Task: estimate the DFT-PBEsol result for K3W4N12 (Im-3m) (at 8 GPa).
Answer: cell volume per atom 13 Å³/atom

Task: estimate the DFT-PBEsol result for Mg5Co9As7 (P-6).
Answer: formation energy per atom -0.4 eV per atom